Computed values

According to r²SCAN+rVV10, the etch reaction ZrO2(s) + 4 CH3SH(g) → Zr(SCH3)4(g) + 2 H2O(g) of bulk ZrO2 (P21/c) has an overall reaction energy per atom removed of 3.42 eV.

At the RPBE//r²SCAN+rVV10 level, the reaction Zr* + 4 F* + NMe3(g) → Zr vacancy + ZrF4(NMe3)(g) at a top Zr atom (originally bonded to 6 F) on β-ZrF4 (100) facet (1.54 nm² cell) (remark: not checked against measurements) shows an overall reaction energy per atom removed of 0.07 eV.